{"formula": "2H-CrSe2", "case": "biaxially strained by -1% in the (0001) plane", "xc": "DFT-LDA", "energy relative to the unstrained cell [meV/atom]": 2.597, "mean in-plane stress, positive in tension [GPa]": -2.354}
{"formula": "orthorhombic tridymite (SiO2)", "sg": "C2221", "case": "-2.4% biaxial strain in the (001) plane", "xc": "DFT (PBE)", "energy relative to the unstrained cell [meV/atom]": 4.376, "mean in-plane stress, positive in tension [GPa]": -1.646}
{"formula": "Sr2PdO3", "sg": "Immm", "case": "biaxially strained by +2.4% in the (001) plane", "xc": "DFT (PBE)", "energy relative to the unstrained cell [meV/atom]": 10.39, "mean in-plane stress, positive in tension [GPa]": 4.401}
{"formula": "In2Ga3AlN6", "sg": "Pm", "case": "+0.75% biaxial strain in the (001) plane", "xc": "PET-OMat-S (machine-learned potential)", "energy relative to the unstrained cell [meV/atom]": 1.575, "mean in-plane stress, positive in tension [GPa]": 2.467}
{"formula": "Sr3SnTi2O9", "sg": "Cmmm", "case": "biaxially strained by +2.4% in the (001) plane", "xc": "rigid-ion Morse (force field)", "energy relative to the unstrained cell [meV/atom]": 11.96, "mean in-plane stress, positive in tension [GPa]": 6.098}
{"formula": "alpha-NiS", "sg": "P6_3/mmc", "case": "biaxially strained by -2.4% in the (0001) plane", "xc": "PET-OMat-S (machine-learned potential)", "energy relative to the unstrained cell [meV/atom]": 7.811, "mean in-plane stress, positive in tension [GPa]": -4.361}
{"formula": "FeCoB2", "sg": "Pmn2_1", "case": "biaxially strained by +3% in the (001) plane", "xc": "PET-OMat-S (machine-learned potential)", "energy relative to the unstrained cell [meV/atom]": 19.44, "mean in-plane stress, positive in tension [GPa]": 12.64}
{"formula": "MnZn3", "sg": "P4/mmm", "case": "+2.25% biaxial strain in the (100) plane, other dimensions held", "xc": "PET-OMat-S (machine-learned potential)", "remark": "doubtful", "energy relative to the unstrained cell [meV/atom]": 7.579, "mean in-plane stress, positive in tension [GPa]": 1.638}
{"formula": "BiSb3Te6", "sg": "Cm", "case": "biaxially strained by +1% in the (001) plane", "xc": "PBE+D3(BJ)", "energy relative to the unstrained cell [meV/atom]": 0.916, "mean in-plane stress, positive in tension [GPa]": 0.444}
{"formula": "ordered ZnSe0.5Te0.5", "sg": "R3m", "case": "biaxially strained by +1% in the (0001) plane", "xc": "DFT-LDA", "energy relative to the unstrained cell [meV/atom]": 1.820, "mean in-plane stress, positive in tension [GPa]": 1.128}
{"formula": "Fe7Pd", "sg": "Cmmm", "case": "uniaxially strained by -1% along [100]", "xc": "CHGNet 0.3.0 (machine-learned potential)", "energy relative to the unstrained cell [meV/atom]": 0.160, "uniaxial stress, positive in tension [GPa]": -0.290}
{"formula": "ScInNb2O8", "sg": "P2", "case": "+4.5% shear deformation between [001] and [010]", "xc": "DFT (PBEsol)", "energy relative to the unstrained cell [meV/atom]": 4.607, "shear stress [GPa]": 2.716}